Calculated properties

We ran MACE-MPA-0 (machine-learned potential) on MgZn3O4 in Cm and found that its ΔH_f is -1.9 eV per atom.
When KYS2 in R-3m is calculated with PET-OMat-S (machine-learned potential), the ΔH_f is -1.9 eV per atom.
We ran GGA-PBEsol on In2AlAs3 in P3m1 and found that its ΔH_f is -0.3 eV per atom.
We ran r2SCAN+D4 on ordered Sb2S1.5Se1.5 in Pmc21 (remark: doubtful: it includes the strain energy of another functional's geometry) and found that its ΔH_f is -0.3 eV per atom.